compound & space group & system & measured & theory & remark & result \\
\hline
CaAs2 & P21/m & (010) surface, 9.4 Å film & - & r2SCAN & - & surface energy γ 0.72 J m-2 \\
Pt$_3$Cu$_2$In & Cmmm & (010)-oriented surface, thickness t = 18.1 Å & - & PBEsol & - & surface energy γ 1.60 J m-2 \\
RbNbI$_2$Cl$_4$ & P$\bar{1}$ & - & - & HSE06 & doubtful & directionally averaged hole effective mass (harmonic mean) 1.479 m₀ \\
ThSi2-type YSi$_2$ & - & Al replacing Si (AlSi), 1/20 substitution & - & LDA & - & density of states within about 0.4 eV of the Fermi energy 0.439 states/eV per atom \\
BaCuAs & P2$_1$3 & - & - & HSE06 & - & a 6.751 Å; calculated density 5.955 g/cm³; nearest-neighbor distance averaged over all atoms 2.719 Å; smallest interatomic separation 2.455 Å \\
CaPt$_2$ & P6$_3$/mmc & (10$\bar{1}$0)-oriented surface, thickness t = 4.6 Å & - & r²SCAN+SOC & - & density of states within about 0.2 eV of the Fermi energy 0.855 states/eV per atom \\
ZnCd$_3$Ge$_2$Pb$_2$As$_8$ & C2 & - & - & r2SCAN & - & mean interatomic distance between zinc and its 4 nearest neighbouring atoms 2.473 Å; mean interatomic distance between cadmium and its 4 nearest neighbouring atoms 2.624 Å \\
alpha-ThCl$_4$ & - & (100)-oriented surface, thickness t = 6.4 Å & - & PBEsol & doubtful: the cells may differ in a second way, such as a distortion that only some of them made, so their differences needn't come from the stated change & IP 8.14 eV \\
Y$_2$PdCuAl$_4$ & Amm2 & (010)-oriented surface, thickness t = 8.5 Å & - & PBEsol & - & surface energy γ 1.63 J m-2 \\
TaIr & I41/amd & (001) surface, 10.4 Å film & - & mBEEF & - & work function φ 4.47 eV \\
RbCuMnTe$_2$ & Imm2 & neutral Mn vacancy (VMn), calculated in a cell of 30 atoms & - & vdW-DF-cx & - & net spin magnetization integrated over the cell 3.003 μB; largest atomic spin magnetic moment 4.060 μB \\
LaFe$_2$AlO$_6$ & Imm2 & - & - & HSE03 & - & calculated band-gap energy 2.07 eV \\
TiMo$_3$Te$_8$ & P$\bar{6}$m2 & neutral Mo vacancy (VMo) (site 2 of 2), calculated in a cell of 36 atoms & - & HSE12s & - & density of states within about 0.4 eV of the Fermi energy 0.367 states/eV per atom \\
NbWCo4 & P-3m1 & - & - & AM05 & - & density of states within about 0.4 eV of the Fermi energy 1.504 states/eV per atom \\
Ag$_2$Al$_3$ & R$\bar{3}$m & - & - & LDA & - & calculated band-gap energy 0.00 eV \\
WRh$_3$ & P6$_3$/mmc & Ta replacing W (TaW), 1/6 substitution & - & HISS & - & density of states within about 0.4 eV of the Fermi energy 0.479 states/eV per atom \\
Ti$_4$InGeN$_2$ & P$\bar{6}$m2 & - & - & r2SCAN & - & a 3.048 Å; lattice parameter c 13.44 Å \\
AgSnCl$_3$ & R$\bar{3}$ & (0001)-oriented surface, thickness t = 12.0 Å & - & AM05 & - & IP 6.47 eV \\
RbCaBrI$_2$ & P2$_1$/m & Te replacing Br (TeBr), 1/6 substitution & - & MS-B86bl & - & net spin magnetization integrated over the cell 0.999 μB; largest atomic spin magnetic moment 0.447 μB \\
CoPtNi$_2$ & P4mm & (110)-oriented surface, thickness t = 3.7 Å & - & HSEsol & doubtful: it includes the strain energy of another functional's geometry & surface energy γ 2.04 J m-2 \\
MgTe & P4$_2$/mnm & neutral Te vacancy (VTe), calculated in a cell of 32 atoms & - & r2SCAN & - & average nearest-neighbor outward relaxation at the defect site -0.354 Å; maximum host-atom displacement Δr$_{max}$ 0.420 Å \\
HfTi3N4 & I4/mmm & neutral Ti vacancy (site 2 of 2), 32-atom cell, from the pure elements & - & r2SCAN & - & E$_{form}$ 2.83 eV \\
Sc$_3$NiZn$_2$ & C2/m & Pd replacing Ni (PdNi), 1/4 substitution & - & r2SCAN & - & density of states within about 0.4 eV of the Fermi energy 0.663 states/eV per atom \\
TiZnGa & P$\bar{6}$m2 & neutral Ga-on-Zn antisite defect (GaZn), 36-atom host supercell, chemical potentials taken from the elemental phases & - & r²SCAN+SOC & doubtful: it includes the strain energy of another functional's geometry & E$_{form}$ -0.11 eV \\
Y2OS2 & P21/c & (001) surface, 10.1 Å film & - & HSE06 & - & conduction band minimum below the vacuum level 3.09 eV \\
CaPd3S4 & Pm-3n & Se substituting for S, 1 in 16 & - & r2SCAN & - & calculated occupied-unoccupied gap 0.000 eV \\
Rh$_4$Cu$_5$ & I4/mmm & Ni replacing Cu (NiCu) (next to 4 Cu and 8 Rh), 1/15 substitution & - & PBEsol & - & density of states within about 0.4 eV of the Fermi energy 1.142 states/eV per atom \\
Cd4Sn5GeO16 & P-1 & - & - & RS-DDH & - & calculated maximum gap around the Fermi energy 3.379 eV; calculated occupied-unoccupied gap 3.379 eV \\
chalcopyrite ZnSnAs2 & I-42d & Ir substituting for Sn, 10% Ir & undoped ZnSnAs2 (chalcopyrite, I-42d): band gap 0.73 eV (300 K) & HSE06 & - & calculated maximum gap around the Fermi energy 0.637 eV; calculated occupied-unoccupied gap 0.000 eV \\
Co$_2$AuSi$_4$ & R$\bar{3}$m & Li replacing Au (LiAu), 1/4 substitution & - & vdW-DF-C09 & - & density of states within about 0.4 eV of the Fermi energy 0.387 states/eV per atom \\
Ba$_3$LaO$_4$ & Pmn2$_1$ & - & - & optPBE-vdW & doubtful: it includes the strain energy of another functional's geometry & E$_f$ -2.82 eV/atom \\
hcp Ru & P6$_3$/mmc & substitutional Cu dopant (CuRu), biaxial ε$_∥$ = +1.6% on (0001), 6.25% Cu & - & r²SCAN-L & - & density of states within about 0.4 eV of the Fermi energy 0.955 states/eV per atom \\